Computed values

H-passivated Si(110) with a single H bonded to every outermost Si atom, reaction Si-H* + PH3 → Si-PH2* + H2, supercell area of 1.25 nm² by r²SCAN+rVV10 => length of the new P-Si bond in the product 2.28 Å